Computed values

- Sr2Pt4Zn3Ga (P-4m2), neutral Pt-on-Zn antisite (5-fold site), 30-atom cell: PBEsol density of states N(E) averaged over approximately EF ± 0.4 eV 0.350 states/eV per atom